With DFT-PBEsol, we obtain for Ag1 Ni2 Sb1 (space group Fm-3m) (in the unit cell of Ni₂CuSb) a lowest optical phonon at the zone centre (negative if imaginary) of 184.7 cm⁻¹.
With HSE06+D3, we obtain for Ba1 Bi2 O4 (space group R-3m) a lowest optical phonon at the zone centre (negative if imaginary) of 41.06 cm⁻¹.
With SevenNet-0 (machine-learned potential), we obtain for As1 Ga1 In3 P3 (space group Amm2) (+3% isotropic strain within the (001) plane) a lowest optical phonon at the zone centre (negative if imaginary) of 57.29 cm⁻¹.
Calculations on Cl6 K2 La1 Rb1 (space group R3) (uniaxial [0001] strain of +1.5%) with DFT (r2SCAN) yield a lowest optical phonon at the zone centre (negative if imaginary) of 51.77 cm⁻¹, a mean electronic relative permittivity of 2.314, a long-wavelength refractive index (mean over directions) of 1.521 and a birefringence (extraordinary less ordinary index) of -0.004.